Computed values

[r²SCAN] SmAsTe (Pnma): energy to give off solid Te = 0.61 eV per atom
[r²SCAN] AcBiTe (I4/mmm): energy to give off solid Te = 1.68 eV per atom
[r²SCAN] LaIrTe (F-43m) (remark: the crystal is unstable): energy to give off solid Te = -2.55 eV per atom